Q: What does HISS+SOC give for In5PAs4 [Imm2]?
A: The me* is 0.05 m₀.

Task: estimate the WC result for NiRuSc2 [P4/mmm, tetragonal].
Answer: N(E) within ~0.2 eV of EF 0.420 states/eV per atom